We ran r2SCAN+U, with HSE06's ε∞ on CaLaCrTiO6 in Pc, No. 7 and found that its low-frequency dielectric constant is 27.9.
We ran r2SCAN on SrRhCd in P21/c, No. 14 and found that its calculated band gap is 0.00 eV.
When a (10-14)-oriented surface of Sc2SbS in R-3m, No. 166 is calculated with r2SCAN+rVV10, the surface energy σ is 0.67 J/m².
When CaAg2Ge2 in I4/mmm, No. 139 is calculated with isotropic Eliashberg theory in r2SCAN, the Tc (iso. Eliashberg, r2SCAN, incl. any SOC correction) is 0.0 K.
When Cd2GeS4 in I-42m, No. 121 is calculated with ensemble Monte Carlo (on r2SCAN's valleys corrected by HSE06), the electron ⟨v⟩ over the first 50 nm travelled at F = 20 kV/cm is 0.39 10⁷ cm/s and the v_drift (electrons, F = 20 kV/cm) is 0.436 10⁷ cm/s.
When BaCuScS3 in Cmcm is calculated with Boltzmann equation in the hybrid HSE06, the off-diagonal share of the lattice thermal conductivity at 300 K in an HSE06 BTE calculation is 6.09 %, the highest-to-lowest directional ratio of lattice thermal conductivity κl at 300 K obtained by solving the BTE with HSE06 is 1.89, the smallest eigenvalue of κ_lat (HSE06, phonon BTE, T = 300 K) is 2.16 W m⁻¹ K⁻¹, the HSE06-BTE average phonon linewidth normalized by frequency at 300 K is 2.36 % and the HSE06 lattice thermal conductivity κ_lat at 300 K, averaged over x, y and z is 2.9 W m⁻¹ K⁻¹.
We ran r2SCAN+U on MnAl2O4 spinel in Fd-3m and found that its volume per atom is 9.9 Å3/atom.
When Pr5Ir2O12 in C2/m, No. 12 is calculated with r2SCAN (remark: 4f moments left out), the magnetic moment per atom is 0.00 Bohr magnetons per atom.